| Compound | Symmetry | Case | Theory | Result |
|---|---|---|---|---|
| (001) cubic Zr₂C surface | Fd-3m | 7.0 Å thin film | r2SCAN | average distance from each atom to its closest neighbor 2.259 Å; slab thickness d between the centres of the outermost atoms 4.716 Å; shortest interatomic distance 2.235 Å |
| (100) NiHf₄Ge surface | I422 | 9.7 Å thin film | r2SCAN | average distance from each atom to its closest neighbor 2.671 Å; slab thickness d between the centres of the outermost atoms 8.129 Å; shortest interatomic distance 2.579 Å |
| NiAu2Zn2 | C2/m | (001) surface, 15.9 Å film | r2SCAN | average distance from each atom to its closest neighbor 2.538 Å; slab thickness d between the centres of the outermost atoms 13.98 Å; shortest interatomic distance 2.457 Å |
| Zn₂HfSc | - | (110) surface slab, t ≈ 9 Å, outermost Hf atoms replaced with Zr | PBEsol | average distance from each atom to its closest neighbor 2.796 Å; distance between the outermost atomic planes 7.027 Å; separation between a replacement atom and the closest atom in the rest of the thin film 2.778 Å |
| Fe2CoNi3 | Cmmm | (100) surface, 3.5 Å film | r2SCAN | average distance from each atom to its closest neighbor 2.390 Å; slab thickness d between the centres of the outermost atoms 1.923 Å; shortest interatomic distance 2.387 Å |
| (110) MnV₂Ti₂ surface | I4/mmm | 8.5 Å thin film | r2SCAN | average distance from each atom to its closest neighbor 2.419 Å; slab thickness d between the centres of the outermost atoms 6.238 Å; shortest interatomic distance 2.367 Å |
| MoNbSe₄ | C2/m | two-dimensional crystal, 1-layer slab | r²SCAN+D3(BJ) | average distance from each atom to its closest neighbor 2.548 Å; distance between the outermost atomic planes 3.362 Å; cell parameter a 3.394 Å; b 5.878 Å |
| (001) Ni₃Ir₈ surface | C2/m | 9.3 Å thin film | r2SCAN | average distance from each atom to its closest neighbor 2.588 Å; slab thickness d between the centres of the outermost atoms 8.186 Å; shortest interatomic distance 2.531 Å |